Calculations on Fe₃Al₂Ge (No. 194) with r²SCAN+DMFT at 600 K with a fixed double counting, paramagnetic, with an assumed rate for phonons yield a DMFT resistivity in the paramagnetic state at 600 K of 154 uOhm cm. Calculations on Fe₃GaC (No. 166) (j: 0.3, double counting: fixed, bands: r2scan, kelvin: 600) with r²SCAN+DMFT at 600 K with J = 0.3 eV and a fixed double counting, paramagnetic, with an assumed rate for phonons (remark: with mostly assumed scattering) yield a DMFT resistivity in the paramagnetic state at 600 K of 78 uOhm cm. With r²SCAN+DMFT at 600 K with J = 0.95 eV and a fixed double counting, paramagnetic, with an assumed rate for phonons, we obtain for Fe₁₃Pt₃ (No. 221) (j: 0.95, double counting: fixed, bands: r2scan, kelvin: 600) a DMFT resistivity in the paramagnetic state at 600 K of 89 uOhm cm and a paramagnetic DMFT Seebeck coefficient at 600 K of 1 uV/K. With r²SCAN+DMFT at 600 K with J = 0.4 eV and a fixed double counting, paramagnetic, with an assumed rate for phonons, we obtain for Fe₃Co₃Si₂ (No. 160) (j: 0.4, double counting: fixed, bands: r2scan, kelvin: 600) a DMFT resistivity in the paramagnetic state at 600 K of 108 uOhm cm. With r²SCAN+DMFT at 600 K with J = 1.5 eV and a fixed double counting, paramagnetic, with an assumed rate for phonons, we obtain for MgCoZn (No. 74) (j: 1.5, double counting: fixed, bands: r2scan, kelvin: 600) a DMFT resistivity in the paramagnetic state at 600 K of 70 uOhm cm. With r²SCAN+DMFT at 600 K with J = 0.4 eV and a fixed double counting, paramagnetic, with an assumed rate for phonons, we obtain for ScFe₂Si₂ (No. 57) (j: 0.4, double counting: fixed, bands: r2scan, kelvin: 600) a DMFT resistivity in the paramagnetic state at 600 K of 486 uOhm cm. With r²SCAN+DMFT at 600 K with a fixed double counting, paramagnetic, with an assumed rate for phonons, we obtain for B2 MnZn (Pm-3m) a DMFT resistivity in the paramagnetic state at 600 K of 242 uOhm cm.